Calculated properties

| formula | space group | method | result |
|---|---|---|---|
| monoclinic Tl2CaOsO6 | C2/m, #12 | DFT-r2SCAN | EFG V_zz (Os) -0.21 ×10²¹ V/m²; asymmetry parameter of the electric field gradient at Os 0.97; absolute value of the nuclear quadrupole coupling constant of osmium 4.47 MHz; highest pure quadrupole resonance frequency of osmium 2.56 MHz |
| SrRhIrGe2 | P4/nmm | DFT-r2SCAN | EFG V_zz (Ir) -10.3 ×10²¹ V/m²; asymmetry parameter of the electric field gradient at Ir 0.00; absolute value of the nuclear quadrupole coupling constant of iridium 204 MHz; highest pure quadrupole resonance frequency of iridium 102 MHz |
| tetragonal LaMg4Ir2 | P42/mnm, #136 | DFT-r2SCAN | EFG V_zz (La) -1.82 ×10²¹ V/m²; asymmetry parameter of the electric field gradient at La 0.52; absolute value of the nuclear quadrupole coupling constant of lanthanum 9.07 MHz; highest pure quadrupole resonance frequency of lanthanum 1.89 MHz |
| trigonal NaLiHgO2 | P3m1, #156 | DFT-r2SCAN | EFG V_zz (Hg) -23.6 ×10²¹ V/m²; asymmetry parameter of the electric field gradient at Hg 0.00; absolute value of the nuclear quadrupole coupling constant of mercury 221 MHz; highest pure quadrupole resonance frequency of mercury 111 MHz |